DFT results

Calculations on HfZrC2 (space group P4/mmm) (-4.5% uniaxial strain along [100]) with LDA yield a wavenumber of the lowest-lying optical phonon at the Brillouin zone centre (negative if imaginary) of 186.3 1/cm.
With GGA-PBEsol, we obtain for Al1 Co1 Ru1 Sn1 (space group P4mm) (biaxial ε_∥ = -2%, (001) plane) a mean atomic volume of 14 Å^3/atom.